First-principles data

compound; symmetry; functional; total (electronic + ionic) dielectric constant used for polaron modeling; mean longitudinal optical phonon energy ħω_LO [meV]
Li2Ge2S5; Imm2, no. 44; r2SCAN+rVV10; 7.2; 45
Ba8CdSnSb6O24; I-4m2; r2SCAN+rVV10; 35.3; 51